First-principles data

Formula & Space group & Case & Functional & Result \\
\hline
(112̄0)-oriented InBNP surface & P3m1 & slab thickness = 8.4 Å & HSE03 & calculated E_g (direct) 0.924 eV \\
Si₇CGe₆ & R3m & neutral Si-site vacancy (site 3 of 7), 42-atom simulation cell, with respect to the elemental phases & PET-OMAD-S (machine-learned potential) & defect formation enthalpy ΔH_f 0.84 eV \\